{"compound": "ThHf₂Se₆ (thorium hafnium selenide)", "space_group": "P-31m", "method": "r²SCAN+rVV10", "magnetic moment [μB/atom]": 0.0}
{"compound": "Al₈C₃N₄", "space_group": "R3m", "method": "r2SCAN", "magnetic moment [μB/atom]": 0.0}
{"compound": "Hf₃Au₂B₄ (hafnium gold boride)", "space_group": "P-3m1", "method": "r2SCAN", "magnetic moment [μB/atom]": 0.0}
{"compound": "SrBe₄SnO₇ (strontium beryllium tin oxide)", "space_group": "P6₃mc", "method": "r²SCAN+rVV10", "magnetic moment [μB/atom]": 0.0}
{"compound": "CrRe3N2", "space_group": "Amm2", "method": "r2SCAN", "magnetic moment [μB/atom]": 0.0}
{"compound": "intermetallic YMg₇", "space_group": "P-43m", "method": "r2SCAN", "magnetic moment [μB/atom]": 0.0}
{"compound": "Cs₃Sr₂Ta₃O₁₀ (cesium strontium tantalum oxide)", "space_group": "I4/m", "method": "r²SCAN+rVV10", "magnetic moment [μB/atom]": 0.0}
{"compound": "Ba7Ga2Bi", "space_group": "Cmc21", "method": "r²SCAN+rVV10", "remark": "the magnetic order is undecided", "magnetic moment [μB/atom]": 0.0}
{"compound": "CsLi₁₇Nb₁₈O₃₆ (cesium lithium niobium oxide)", "space_group": "P-3m1", "method": "r2SCAN", "magnetic moment [μB/atom]": 0.0}
{"compound": "Sr₂CaPtSbTe₂", "space_group": "P6₃/mmc", "method": "r2SCAN", "magnetic moment [μB/atom]": 0.0}
{"compound": "CsZn₄(BO₃)₃", "space_group": "P2/c", "method": "r2SCAN", "magnetic moment [μB/atom]": 0.0}
{"compound": "IrSiTe", "space_group": "Fdd2", "method": "r²SCAN+rVV10", "magnetic moment [μB/atom]": 0.0}